Computed values

Formula, Case, Theory, Remark, E_rel with respect to the lowest minimum located for this film [meV per cation], Absolute value of the vacuum-level discontinuity across the film [eV]
nonpolar o-phase (Pbcn) Hf₀.₅Zr₀.₅O₂ (101) film with 8 layers of metal ions and vacuum on both sides, "indexed on a 4.9 × 5.7 × 5.2 Å cell, Hf and Zr in alternate planes, bare", r²SCAN+rVV10, not checked against measurements; it may have no barrier to the lower form; only metastable, 63, 0.06